DFT results

Ru(0001)-p(2×2)-O (θ = 1/4, hcp sites), Br atom (bonded to Si) of intact adsorbed SiBr4, at a coverage of 0.99/nm² / RPBE ΔSCF on r²SCAN+rVV10 geometries (remark: its lab check passed, but had no case like this; at best metastable, as a reacted form is lower) / core-level Br 3d5/2 binding energy (from the Fermi level, calibrated to one measured line): 69.37 eV
β-Si<sub>3</sub>N<sub>4</sub> (10-10) facet functionalized with NH<sub>2</sub> at 4.5/nm² and NH at 4.5/nm², Br atom (no bond to the surface; accepting 3 H bonds from N) of reacted HBr (split into Br (with no bond to the surface) and H (on N)), at a coverage of 0.76/nm² / HSE06 ΔSCF on r²SCAN+rVV10 geometries (remark: its lab check passed, but had no case like this; other products may be lower) / core-level Br 3d5/2 binding energy (from the vacuum level of the adsorbate-free surface, calibrated to one measured line): 71.87 eV
hydroxylated α-Al2O3(0001), with 15.3 bridging OH per nm², Br atom (bonded to Ga; accepting 2 H bonds from O; one of 3 alike) of intact adsorbed GaBr3, coverage 0.73 per nm² / HSE06 ΔSCF on r²SCAN+rVV10 geometries (remark: its lab check passed, but had no case like this) / core-level Br 3d5/2 binding energy (from the vacuum level of the adsorbate-free surface, calibrated to one measured line): 73.90 eV
clean h-La<sub>2</sub>O<sub>3</sub>(0001) surface, Br atom (bonded to 2 La of the surface; accepting an H bond from O) of reacted HBr (split into Br (on La) and H (on O)), at a coverage of 0.83/nm² / HSE06 ΔSCF on r²SCAN+rVV10 geometries (remark: its lab check passed, but had no case like this; other products may be lower; a little less sure, as it converged slowly) / core-level Br 3d5/2 binding energy (from the vacuum level of the adsorbate-free surface, calibrated to one measured line): 72.90 eV
uncovered (111) face of CoSi<sub>2</sub> with a terminal silicon–cobalt–silicon trilayer, Br atom (bonded to Ti; one of 2 alike) of intact adsorbed TiBr4, at a coverage of 0.91/nm² / RPBE ΔSCF on r²SCAN+rVV10 geometries (remark: its lab check passed, but had no case like this; partly dissociated, with a bond stretched by over 18%; at best metastable, as a reacted form is lower) / core-level Br 3d5/2 binding energy (from the Fermi level, calibrated to one measured line): 68.63 eV
α-cristobalite SiO<sub>2</sub>(101) with 4.9 Q³ silanols/nm², Br atom (in Br2Sb; bonded to Sb; one of 2 alike) of the adsorbed product of the step O-H* + SbBr3 → O-SbBr2* + HBr, at a coverage of 0.61/nm² / PBEsol ΔSCF on r²SCAN+rVV10 geometries (remark: its lab check passed, but had no case like this; the product may have lower forms; less sure, as electrons probably drifted into a level that the hole pulls down) / core-level Br 3d5/2 binding energy (from the vacuum level of the adsorbate-free surface, calibrated to one measured line): 74.91 eV